Calculated properties

Task: estimate the DFT-PBEsol result for monoclinic hafnium titanate [P21/c] (uniaxially strained by -2% along [100]).
Answer: strain energy per atom 2.538 meV atom⁻¹ and uniaxial stress σ (positive in tension) -3.530 GPa

Task: estimate the rigid-ion Morse (force field) result for monoclinic scandium aluminate [Cm] (uniaxially strained by -1.6% along [100]).
Answer: strain energy per atom 1.295 meV atom⁻¹ and uniaxial stress σ (positive in tension) -2.464 GPa

Task: estimate the DFT-r2SCAN result for monoclinic Ag3CuNi2Sn2 [Pm] (uniaxially strained by +2% along [001]).
Answer: strain energy per atom 1.690 meV atom⁻¹ and uniaxial stress σ (positive in tension) 1.706 GPa

Task: estimate the DFT-PBEsol result for trigonal SiGe [P-3m1] (-1.2% equibiaxial strain in (0001)).
Answer: strain energy per atom 4.074 meV atom⁻¹ and half-trace of the in-plane stress tensor (compression negative) -2.546 GPa

Task: estimate the DFT-PBEsol result for a sheet of MoSSe (+1% biaxial strain in its plane).
Answer: strain energy per atom 2.563 meV atom⁻¹ and avg. in-plane σ2D (tension > 0) 1.525 N/m

Q: What does GFN1-xTB (tight binding) give for a sheet of ZrS2 (-0.75% biaxial strain in its plane)?
A: The strain energy per atom is 0.955 meV atom⁻¹ and the avg. in-plane σ2D (tension > 0) is -0.501 N/m.

Q: What does PET-OMat-S (machine-learned potential) give for tetragonal MnFeAl2 [P4/mmm] (-1.5% [100] uniaxial strain, lateral dimensions fixed)?
A: The strain energy per atom is 2.274 meV atom⁻¹ and the uniaxial stress σ (positive in tension) is -3.965 GPa.

Task: estimate the SevenNet-0 (machine-learned potential) result for tetragonal Ba2RuPbO6 [P4/mmm] (+3.6% [100] uniaxial strain, lateral dimensions fixed).
Answer: strain energy per atom 9.900 meV atom⁻¹ and uniaxial stress σ (positive in tension) 5.559 GPa

Task: estimate the DFT-PBE result for GeSiO4 [I-4] (+0.75% biaxial strain in the (001) plane).
Answer: strain energy per atom 0.058 meV atom⁻¹ and half-trace of the in-plane stress tensor (compression negative) 0.311 GPa

Q: What does DFT-PBE give for La3NbO7 [Cmcm] (-4.5% uniaxial strain along [100], other dimensions held) (remark: doubtful)?
A: The strain energy per atom is 24.83 meV atom⁻¹.

Q: What does MACE-MPA-0+D3(BJ) (machine-learned potential) give for trigonal TiSnS2Se2 [P3m1] (-3% equibiaxial strain in (0001))?
A: The strain energy per atom is 20.32 meV atom⁻¹ and the half-trace of the in-plane stress tensor (compression negative) is -5.146 GPa.

Task: estimate the MACE-MPA-0 (machine-learned potential) result for orthorhombic SnWO5 [Amm2] (-1% equibiaxial strain in (010)).
Answer: strain energy per atom 3.668 meV atom⁻¹ and half-trace of the in-plane stress tensor (compression negative) -4.163 GPa

Task: estimate the DFT-PBE result for orthorhombic W2MoO9 [Cmmm] (uniaxially strained by +1% along [010]).
Answer: strain energy per atom 1.623 meV atom⁻¹ and uniaxial stress σ (positive in tension) 3.343 GPa

Task: estimate the DFT-r2SCAN result for tetragonal NaLaHf2O6 [I-42m] (-2% equibiaxial strain in (110)) (remark: doubtful).
Answer: strain energy per atom 14.05 meV atom⁻¹

Q: What does PET-OMat-S (machine-learned potential) give for a freestanding sheet of BiSbS3 (+0.75% in-plane uniaxial strain perpendicular to the shortest lattice vector)?
A: The strain energy per atom is 0.290 meV atom⁻¹ and the uniaxial stress (tension positive) is 0.444 N/m.

Q: What does DFT-PBEsol give for CsGeI2Br [Pmmm] (+0.8% biaxial strain in the (001) plane)?
A: The strain energy per atom is 0.627 meV atom⁻¹ and the half-trace of the in-plane stress tensor (compression negative) is 0.351 GPa.

Task: estimate the PET-OMAD-S (machine-learned potential) result for orthorhombic WMoN2 [Pmm2] (uniaxially strained by +0.75% along [100]).
Answer: strain energy per atom 0.566 meV atom⁻¹ and uniaxial stress σ (positive in tension) 2.385 GPa

Task: estimate the PBE+D3(BJ) result for Bi4O4Cl3Br [Amm2] (-3% biaxial strain in the (001) plane).
Answer: strain energy per atom 17.52 meV atom⁻¹ and half-trace of the in-plane stress tensor (compression negative) -4.905 GPa

Q: What does DFT-PBE give for monoclinic HfWO5 [Pm] (+1.5% biaxial (100) strain at constant perpendicular cell length)?
A: The strain energy per atom is 5.884 meV atom⁻¹ and the half-trace of the in-plane stress tensor (compression negative) is 4.795 GPa.

Q: What does DFT-PBE give for monoclinic Os3NiSb3As5 [Pm] (-1% equibiaxial strain in (001))?
A: The strain energy per atom is 3.290 meV atom⁻¹ and the half-trace of the in-plane stress tensor (compression negative) is -2.881 GPa.

Task: estimate the DFT-PBE result for Sn3GeSi2N8 [Pm] (+1.5% biaxial strain in the (001) plane, other dimensions held).
Answer: strain energy per atom 5.158 meV atom⁻¹ and half-trace of the in-plane stress tensor (compression negative) 4.170 GPa

Task: estimate the DFT-r2SCAN result for cotunnite (lead(II) chloride) [Pnma] (uniaxially strained by +0.8% along [100]).
Answer: strain energy per atom 0.144 meV atom⁻¹ and uniaxial stress σ (positive in tension) 0.221 GPa

Task: estimate the MACE-MPA-0 (machine-learned potential) result for Hg2STe [P-4m2] (+0.5% biaxial strain in the (001) plane).
Answer: strain energy per atom 0.185 meV atom⁻¹ and half-trace of the in-plane stress tensor (compression negative) 0.186 GPa

Q: What does PET-OMat-S (machine-learned potential) give for monoclinic InGaO3 [Cm] (uniaxially strained by -2.4% along [010])?
A: The strain energy per atom is 4.281 meV atom⁻¹ and the uniaxial stress σ (positive in tension) is -4.389 GPa.

Task: estimate the DFT (LDA) result for monoclinic Ge3Si [C2/m] (uniaxially strained by +3% along [001]).
Answer: strain energy per atom 8.158 meV atom⁻¹ and uniaxial stress σ (positive in tension) 3.954 GPa

Task: estimate the Stillinger-Weber (force field) result for zincblende zinc sulphide [F-43m] (+3% shear, axes [110] and [001]).
Answer: strain energy per atom 1.356 meV atom⁻¹ and stress in shear 0.752 GPa

Q: What does CHGNet 0.3.0 (machine-learned potential) give for tetragonal CdInTeSe [P4/mmm] (+4.5% [110] uniaxial strain, lateral dimensions fixed)?
A: The strain energy per atom is 3.745 meV atom⁻¹ and the uniaxial stress σ (positive in tension) is 0.875 GPa.

Task: estimate the PET-OMat-S (machine-learned potential) result for trigonal tellurium [P3221] (+1.6% [11-20] uniaxial strain, lateral dimensions fixed) (remark: doubtful: it relaxed to a cell whose proportions differ from the given one's by over 8%).
Answer: strain energy per atom 0.775 meV atom⁻¹ and uniaxial stress σ (positive in tension) 0.407 GPa

Task: estimate the DFT-r2SCAN result for a freestanding sheet of HfSSe (both in-plane lattice constants changed by +1%).
Answer: strain energy per atom 2.187 meV atom⁻¹ and avg. in-plane σ2D (tension > 0) 0.945 N/m

Task: estimate the GFN1-xTB (tight binding) result for SnGe [P3m1] (-2.4% uniaxial strain along [0001]).
Answer: strain energy per atom 4.258 meV atom⁻¹ and uniaxial stress σ (positive in tension) -1.778 GPa

Q: What does EAM (force field) give for orthorhombic FeCoNi2 [Pmmm] (-3% equibiaxial strain in (001))?
A: The strain energy per atom is 21.05 meV atom⁻¹ and the half-trace of the in-plane stress tensor (compression negative) is -10.34 GPa.

Q: What does DFT-PBEsol give for ZrHfO4 [I-4m2] (+3% biaxial strain in the (001) plane, other dimensions held)?
A: The strain energy per atom is 32.59 meV atom⁻¹ and the half-trace of the in-plane stress tensor (compression negative) is 11.86 GPa.